Computed values

Q: What does r2SCAN give for the point defect Ru_N in HfN (space group Fm-3m) (remark: not checked against measurements)?
A: The solution energy (against bulk Ru and N2) is 7.39 eV.